| Crystal | Space group | Functional | Heat of formation [eV per atom] | lab value |
|---|---|---|---|---|
| TiAsTe | Immm | r2SCAN | -0.8 | - |
| Rb2SiF6 | P-3m1 | r2SCAN | -3.4 | Rb2SiF6 (Fm-3m): formation enthalpy -2838 kJ/mol (single crystal, 298 K) |
| Li2PtSi3 | P6_3/mmc | r2SCAN | -0.5 | - |
| PtHg | R-3m | r²SCAN+rVV10 | 0.1 | PtHg (P4/mmm): formation enthalpy -4.6 kcal/mol |
| PrPt2H2 | P6/mmm | r2SCAN | -0.7 | - |
| ZrTiAs | I4/mmm | r2SCAN | -1.1 | - |
| HfZrO2 | P-6 | r2SCAN | -2.8 | - |
| CaHgO2 | R-3m | PBE0 | -1.8 | - |
| SrNiSi3 | I4mm | r2SCAN | -0.4 | - |
| Rh2AlSi | P4/mmm | r2SCAN | -0.9 | - |
| Nb4VSn2Si | I4/mcm | PBEsol | -0.4 | - |
| Chevrel-phase TlMo6Se8 | - | r2SCAN | -0.6 | - |
| ScCu2PbP2 | P-3m1 | r2SCAN | -0.6 | - |
| ilmenite-type LiTaO3 | R-3 | r2SCAN | -2.9 | LiTaO3 (hexagonal, R3c): formation enthalpy -1419.2 kJ/mol, or -2.9418 eV/atom (298 K) |
| Pa2C2BrCl | P4mm | r2SCAN | -1.2 | - |
| AcPd2Ga | Pnma | r2SCAN | -0.9 | - |
| Sm2Bi4O9 | P2/m | r2SCAN | -2.1 | - |
| ScCo2Si2 | I4/mmm | r2SCAN | -0.7 | - |
| Ti2CuCd | P4mm | PBEsol | -0.1 | - |
| UWO6 | P4 | r2SCAN | -2.7 | - |
| NdNiRuP2 | P4/nmm | r2SCAN | -1.1 | - |
| ReOs | Pmma | PBE | -0.1 | - |
| BaPd2As2 | P4/mmm | r2SCAN | -0.8 | - |
| UPt2 | Cmcm | r2SCAN | -0.9 | - |